{"formula": "Pt(CH3)2(CO)2 adsorbed on Si-terminated PtSi(011) (axes b < a < c) precovered with 3.8 N(CH3)2 per nm²", "case": "1.58 nm² cell", "xc": "rev-vdW-DF2", "net atoms-in-molecules (AIM) charge of the adsorbate [e]": -1.06, "change in work function due to adsorption [eV]": 0.42, "highest-frequency harmonic mode of the adsorbate [cm⁻¹]": 3094}
{"formula": "amorphous In-Ga-Zn oxide (In:Ga:Zn = 3:1:2)", "case": "O atom (neighbours In at 2.04 Å (which has 6 O), In at 2.08 Å (6 O), In at 2.19 Å (6 O)), defect-free, quenched sample 7, 1 eV broadening, energy scale calibrated to ZnO's measured peak", "xc": "r²SCAN with a full core hole", "remark": "such values missed their lab check; a learned potential made the glass", "X-ray absorption onset E_onset at the O K edge (0.25 Mb criterion) [eV]": 531.53, "absorption-weighted mean photon energy ⟨E⟩ at the O K edge from 528 to 548 eV [eV]": 538.23, "oxygen K-edge absorption peak energy (1st of 2 peaks) [eV]": 533.5, "photon energy of O K-edge absorption peak 2 of 2 [eV]": 537.5}
{"formula": "reaction MoH2Cp2* + O* → MoH2(cyclo[CCHCHCHCH])(Cp)* + OH* on Mo(110) precovered with 11.4 O per nm²", "case": "in-plane cell area 1.75 nm²", "xc": "RPBE//rev-vdW-DF2", "remark": "an adsorbate's ring lies on the surface, and has nearly left its metal; the layer rearranges into a lower form than its reference; the layer has a lower arrangement that the search missed; the barrier may be far too high, as the path may not begin at the reactant's lowest pose; the layer rearranges into a higher form than its reference, and a lower one may exist", "Ea relative to separately adsorbed reactants [eV]": 1.71}
{"formula": "clean Cu2O(111) surface", "case": "C atom (bonded to O and Mo, and to O and 2 Cu of the surface) of intact adsorbed Mo(CO)6, surface coverage 0.81 nm⁻²", "xc": "r²SCAN ΔSCF on r²SCAN+rVV10 geometries", "remark": "not checked against measurements; another termination may be more stable; the surface is metastable, as it has a lower form; partly dissociated, with a bond stretched by over 18%; includes a rearrangement of the slab; a bond of the surface opens; less sure, as electrons probably drifted into a level that the hole pulls down", "core-level C 1s binding-energy shift relative to C bonded to O and Mo in gaseous hexacarbonylmolybdenum [eV]": -1.16, "final-state (screening) part of the C 1s shift (relative to C bonded to O and Mo in gaseous hexacarbonylmolybdenum) [eV]": -2.34}
{"formula": "the reaction Co(CH3C(O)CHC(CH2)O)(acac)* → Co(acac)* + CH3C(O)CHC(CH2)O* on Si-terminated CoSi2(111)", "case": "acac: acetylacetonate", "xc": "rev-vdW-DF2", "remark": "the saddle has no imaginary mode on a rigid slab; the barrier may be too low, as DFT didn't follow the whole path", "q_Bader(ads) at the TS [e]": -2.44, "ZPVE correction to the forward barrier height [eV]": 0.00}
{"formula": "6-layer AbACaCAbABcBAbABcB WSe2", "case": "stacking listed bottom to top, anions in uppercase", "xc": "HSE06 on r²SCAN+rVV10 geometries", "remark": "not checked against measurements", "calculated VBM–CBM gap [eV]": 1.61}
{"formula": "Zr(CH3C(CH2)CH3)Cl3 adsorbed on Al-terminated D023-ZrAl3(110)", "xc": "rev-vdW-DF2", "remark": "this method missed its lab check", "formation energy taking Zr(s), CH4(g), HCl(g) and H2(g) as the reference states [eV]": -3.70}
{"formula": "amorphous oxide with a metal composition of In:Ga:Zn = 2:1:2", "case": "O atom (bonded to 2 In and 2 Zn at 2.03 to 2.22 Å), melt-quench model no. 5, without defects", "xc": "HSE06 on r²SCAN geometries", "remark": "such values missed their lab check; a learned potential made the glass; the sign means little, as η is near 1", "C_Q(¹⁷O) [MHz]": -2.67}
{"formula": "fluorinated wurtzite ZnO(10-10) with 11.9 F/nm²", "case": "ligand transfer F* + ZrCl4 → Cl* + ZrFCl3, which hands Cl to a top Zn atom (originally bonded to 4 F and 1 O), surface area of 1.34 nm² per cell", "xc": "r²SCAN+rVV10", "remark": "other bonds change too; the surface is metastable, as it has a lower form", "ZPE correction to the activation energy from the adsorbed state [eV]": -0.02, "ZPVE correction to the adsorption energy before reaction [eV]": 0.05}
{"formula": "monoclinic (P21/c) HfO2 with Ba on 6.25% of the cation sites and Ta on 12.5% of the cation sites", "case": "stress-free, one quasi-random Hf26Ta4Ba2O64 cell", "xc": "HSE06 on r²SCAN+rVV10 geometries", "remark": "not checked against measurements", "energy difference from the polar Pca2_1 phase, E − E(Pca2_1) [meV per formula unit]": -86.9}
{"formula": "diamond(100)-(2×1), with one H on each dimer atom, after replacing 7.9 H per nm² by F", "case": "reaction H(surface) + 1/2 F2(g) → F(surface) + 1/2 H2(g), surface area of 1.01 nm² per cell", "xc": "RPBE//r²SCAN+rVV10", "remark": "r2SCAN+rVV10 missed its lab check on metals", "mean reaction energy between zero coverage and this coverage [eV]": -1.78}
{"formula": "an O vacancy near the interface of amorphous SiO2 on amorphous InGaZnO4 (model 2)", "case": "3.2 Å into the amorphous InGaZnO4 from interface 1", "xc": "r²SCAN", "remark": "one site in one model; one charge is only metastable; the defect moves or rebonds away from this site; an unsure charge correction; a lower structure may be missing; the same calculation in HSE06 missed its lab check", "trap energy ET − EV for the +2/+1 transition, with respect to the a-InGaZnO4 valence band [eV]": 3.34}
{"formula": "a rearranged form of fluorinated rutile TiO2(110), with terminal F and bridging F, after replacing 5.2 O per nm² by 2 F each", "case": "1.15 nm² cell", "xc": "r²SCAN+rVV10", "remark": "a rebuilt layer, which a real surface needn't reach; sensitive to the slab's thickness", "average Bader charge before modification on lifted surface Ti bonded to 2 added F [e]": 2.40, "mean q_Bader(Ti) after modification, lifted surface Ti bonded to 2 added F atoms [e]": 2.45, "mean length of the intact back bonds to F, O before the modification (lifted surface Ti bonded to 2 F of the added atoms) [Å]": 1.972, "mean length of the intact back bonds to F, O after the modification (lifted surface Ti bonded to 2 F of the added atoms) [Å]": 2.014}
{"formula": "Ru(0001) with 1 ML of H in fcc sites", "case": "C atom (in C8H22N2Si; bonded to 3 H and C; C-C 1.53 Å) of reacted SiH2(NHtBu)2 (turned into C8H23N2Si (with H from the slab, on Ru)), surface coverage 0.63 nm⁻²", "xc": "r²SCAN+rVV10", "remark": "other products may be lower", "d_C-H [Å]": 1.09, "height above the topmost non-hydrogen atom of the adsorbate-free surface [Å]": 3.7}
{"formula": "monoclinic hafnium oxide", "case": "C(O)-Sc(Hf), charge +1, spin 1, on the O site with 3 Hf at a mean 2.08 Å, about C1 symmetry, nucleus: O with 4 Hf at 2.16 to 2.29 Å, 2.65 Å from the atom with the most spin", "xc": "r²SCAN on HSE06 geometries", "remark": "the ground state is unsure", "¹⁷O quadrupole coupling constant [MHz]": -0.85, "spin-up minus spin-down electron count in the atom's Voronoi cell [electrons]": 0.028}
{"formula": "low-density a-InGaZnO4 model with ρ = 5.24 g·cm⁻³", "case": "O atom (neighbours Ga at 1.86 Å (which has 4 O), Ga at 2.02 Å (5 O), In at 2.24 Å (6 O), In at 2.37 Å (5 O); 3.37 Å from the defect) at an O vacancy (charge 0; the missing O was bonded to 2 Ga and 1 Zn; nearest metals Zn at 1.5 Å, Ga at 1.5 Å, Ga at 2.6 Å, In at 3.3 Å and In at 3.8 Å), spectral broadening 1 eV, measured ZnO peak used as the energy calibration standard", "xc": "LAK with a full core hole on r²SCAN geometries", "remark": "such values missed their lab check; a learned potential made the glass; includes a lasting rearrangement of the glass", "X-ray absorption onset E_onset at the O K edge (0.25 Mb criterion) [eV]": 532.10, "absorption-weighted mean photon energy ⟨E⟩ at the O K edge from 528 to 548 eV [eV]": 538.70, "oxygen K-edge absorption peak energy (1st of 3 peaks) [eV]": 533.6, "photon energy of O K-edge absorption peak 2 of 3 [eV]": 536.9, "O K-edge absorption peak energy (3rd of 3 peaks) [eV]": 541.1}
{"formula": "α-cristobalite SiO2(101) with 4.9 Q³ silanols/nm²", "case": "O atom (in C8H24N4O3Ta; bonded to C, O and Ta) of the adsorbed product of the step O-Ta(NMe2)4* + O3 → O-Ta(NMe2)3(NMeCH2-OOOH)* (earlier: Ta(NMe2)5 binds at O-H and loses NMe2 as HNMe2), surface coverage 0.61 nm⁻²", "xc": "PBEsol ΔSCF on r²SCAN+rVV10 geometries", "remark": "its lab check passed, but had no case like this; the product may have lower forms; less sure, as electrons probably drifted into a level that the hole pulls down", "O 1s binding energy (referenced to the vacuum level of the adsorbate-free surface, calibrated to one measured line) [eV]": 538.77, "O 1s CLS relative to the substrate component [eV]": 0.83}
{"formula": "amorphous oxide with a metal composition of In:Ga:Zn = 2:3:1", "case": "In atom (bonded to 4 O; 3.52 Å from the defect) at interstitial H (charge +1; as a hydroxyl; nearest metals Ga at 2.4 Å, Ga at 2.7 Å, Ga at 2.7 Å, Ga at 3.4 Å and In at 3.5 Å)", "xc": "r²SCAN", "remark": "such values missed their lab check, which had only other elements; a learned potential made the glass", "¹¹⁵In nuclear quadrupole coupling constant (C_Q) [MHz]": 190, "EFG asymmetry parameter η": 0.62}
{"formula": "interstitial O in amorphous Ga-Zn oxide (Ga:Zn = 5:1)", "case": "Fermi level at the conduction band minimum, against ½O2", "xc": "HSE06", "remark": "a learned potential made the glass; not checked against measurements, and a related check on crystals missed", "std. dev. of formation energy over sites, q = 0 [eV]": 0.24, "std. dev. of formation energy over sites, q = -2 [eV]": 0.38}
{"formula": "α-alumina", "sg": "R-3c", "case": "Ga(Al)-Zr(Al), charge +1, atom: Ga with 6 O at 1.88 to 2.10 Å, part of the defect", "xc": "HSE06 ΔSCF on r²SCAN geometries", "remark": "such values missed their lab check, which had only other elements", "Ga 2p XPS chemical shift vs. Ga on the Al site (q = 0) [eV]": 0.53}
{"formula": "gas-phase ligand-exchange intermediate (reactants TaHF4 + BH3, products TaH2F3 + BH2F)", "case": "total spin 0, having both the existing and the new bonds", "xc": "r²SCAN-D4//ωB97X-D3(BJ)", "remark": "not checked against measurements", "enthalpy change from the free reactants at 298 K [kJ/mol]": -67.7}
{"formula": "zinc blende Zn0.67Mg0.33O doped with Sc on 12.5% of cation sites, charge-compensated by cation vacancies on 6.25% of cation sites", "case": "σ = 0, single SQS configuration, Zn23Mg16Sc6O48", "xc": "r²SCAN+rVV10", "cell volume normalized per cation site [Å³]": 23.74}
{"formula": "cubic Y2O3", "sg": "Ia-3", "case": "Ge on Y's site, charge 0, spin 1/2, on the Y site with 6 O at a mean 2.28 Å, about C3 symmetry, nucleus: Y with 6 O at 2.27 to 2.32 Å, 5.45 Å from the atom with the most spin, mean of 3 alike", "xc": "r²SCAN on HSE06 geometries", "remark": "this charge is never the stable one; the isotropic part lacks core polarization", "⁸⁹Y isotropic hyperfine coupling constant [MHz]": -1.06, "A_dip(⁸⁹Y) (A∥ = A_iso + 2A_dip) [MHz]": -0.04}
{"formula": "amorphous In-Zn-O with In:Zn = 1:5", "case": "O atom (bonded to 2 In and 1 Zn; 3.10 Å from the defect) at an O vacancy holding one H (charge +1; as H on metal; the missing O was bonded to 2 In and 2 Zn; nearest metals Zn at 1.9 Å, In at 2.2 Å, In at 2.4 Å, Zn at 2.7 Å and Zn at 3.6 Å)", "xc": "r²SCAN", "remark": "such values missed their lab check; a learned potential made the glass", "C_Q(¹⁷O) [MHz]": 4.75, "EFG asymmetry parameter η": 0.45}